formula & symmetry & case & method & result \\
\hline
AuScF₄ & R3̄m & - & DFT (PBE) & mean electron effective mass 0.69 electron masses \\
La₂CoCuSb₄ & P4̄m2 & +1.5% biaxial strain in the (001) plane, other dimensions held & DFT (PBEsol) & theoretical band gap 0.00 eV \\
Al₅PAs₂Sb₂ & Cm & on the lattice of Ga5PAs2Sb2 & PBE+D3(BJ) & theoretical band gap 0.93 eV \\
Mg₃GaAlO₆ & R3m & +1.5% uniaxial strain along [0001], other dimensions held & MACE-MPA-0 (machine-learned potential) & energy relative to the unstrained cell 1.997 meV/atom; uniaxial stress, positive in tension 3.732 GPa \\